Ru(C2H5)Cp(CO)2 adsorbed on Ru(0001) precovered with 7.5 NH per nm², lateral cell area: 1.59 nm² by RPBE//rev-vdW-DF2 (remark: the same calculation in rev-vdW-DF2 missed its lab check on clean surfaces; the layer has a lower arrangement that the search missed) → adsorption energy (negative if bound) 0.93 eV, change in adsorption energy from the clean surface (positive if weaker) 1.27 eV
N2O* on Mo(110) at an EtCp precoverage of 2.3 nm⁻², lateral cell area: 1.75 nm² by r2SCAN+rVV10//rev-vdW-DF2 (remark: the same calculation in rev-vdW-DF2 missed its lab check on clean surfaces; an adsorbed state may be short-lived; it may split as it lands) → adsorption energy (negative if bound) -3.45 eV
Co(EtCp)2 adsorbed on Si-terminated CoSi2(111) precovered with 2.0 (EtCp) per nm², lateral cell area: 1.49 nm² by rev-vdW-DF2 (remark: this method missed its lab check on clean surfaces; the search may have missed a lower arrangement of the layer) → adsorption energy (negative if bound) -1.01 eV